Simulation summary

We ran rev-vdW-DF2 on the elementary step Ru(acac)3* → Ru(CH3C(O)CHC(CH2)O)(acac)2* + H* on Ru(0001) with 5.7 NH nm⁻² preadsorbed (1.59 nm² cell, acac: acetylacetonate) (remark: this method missed its lab check on clean surfaces' barriers; any barrier to entering the layer is left out) and found that its E_TS relative to the gas-phase reactant is -1.96 eV. We ran r2SCAN+rVV10//rev-vdW-DF2 on the bond-breaking step Si2H6* → SiH3SiH2* + H* on silicon-precovered molybdenum (321), 5.4 Si nm⁻² (lateral cell area: 1.11 nm²) (remark: the same calculation in rev-vdW-DF2 missed its lab check on clean surfaces' barriers) and found that its E_TS relative to the gas-phase reactant is -3.12 eV. We ran r2SCAN+rVV10//rev-vdW-DF2 on the reaction Rh(CH2CHCHCH2)(Cp)* → Rh(Cp)* + CH2CHCHCH2* on Rh(100) (remark: the same calculation in rev-vdW-DF2 missed its lab check; it probably has a faster way to split) and found that its E_TS relative to the gas-phase reactant is -3.95 eV. We ran rev-vdW-DF2 on the reaction Ir(C2H4)2(Cp)* → Ir(C2H4)(Cp)* + C2H4* on Ir(211) (remark: this method missed its lab check; it probably has a faster way to split; only an estimate, as no saddle converged; further bonds break past the saddle) and found that its E_TS relative to the gas-phase reactant is -4.63 eV.